Compound & Case & Functional & Remark & BE(Rh 3d5/2) relative to the Fermi edge with single-line experimental calibration [eV] & Rh 3d5/2 core-level shift with respect to the substrate line [eV] \\
\hline
bare Rh(111) & surface Rh atom (bonded to 9 Rh, and to N of the adsorbate; 0.1 Å above the adsorbate-free surface's top heavy atom) beside intact adsorbed aniline, coverage 1.01 per nm² & PBEsol ΔSCF on r2SCAN+rVV10 geometries & its lab check passed, but had no case like this & 307.08 & -0.14 \\